Simulation summary

Hg$_{2}$ICl (space group P-42$_{1}$m) was studied in r2SCAN+rVV10, where its D$_{calc}$ equals 7.20 g/cm^3, its energy relative to competing phases equals 198 meV/atom and its cohesive energy equals 1.38 eV/atom.
TaN (space group C2/m) (no spin) was studied in r²SCAN, where its D$_{calc}$ equals 14.22 g/cm^3, its cohesive energy equals 7.59 eV/atom and its density of states at the Fermi energy equals 0.298 per eV per atom. Experiment gives TaN (hexagonal, P-62m) a cohesive energy of 7.8 eV per atom (atomization enthalpy at 298 K, thermochemical cycle). Experiment gives TaN (phase not stated) a density of 13.7 g/cm³ (bulk).
gold scandium ruthenium oxide (Au2ScRuO6) (space group Pn-3, #201) was studied in r²SCAN, where its D$_{calc}$ equals 9.18 g/cm^3, its energy relative to competing phases equals 88 meV/atom, its cohesive energy equals 4.73 eV/atom and its density of states at the Fermi energy equals 0.30 per eV per atom.
Within r2SCAN+U, the cobalt gallium oxide CoGa$_{2}$O$_{5}$ (space group P-1) is found to have a D$_{calc}$ of 5.68 g/cm^3 and an energy relative to competing phases of 112 meV/atom.
Na$_{4}$Cd$_{2}$SnSiS$_{8}$ (space group P1) was studied in r2SCAN+rVV10, where its D$_{calc}$ equals 2.97 g/cm^3, its energy relative to competing phases equals 42 meV/atom and its cohesive energy equals 3.50 eV/atom.
Within r2SCAN+U, LiCu3O4 (space group C2/m) is found to have a D$_{calc}$ of 5.60 g/cm^3 and an energy relative to competing phases of 54 meV/atom.
TlFeO(CO3) (space group P21/c) was studied in r2SCAN+U, where its D$_{calc}$ equals 5.27 g/cm^3 and its energy relative to competing phases equals 62 meV/atom.
TiBN$_{2}$ (space group C2) was studied in r²SCAN, where its D$_{calc}$ equals 3.64 g/cm^3, its energy relative to competing phases equals 61 meV/atom, its cohesive energy equals 6.71 eV/atom and its density of states at the Fermi energy equals 0.22 per eV per atom.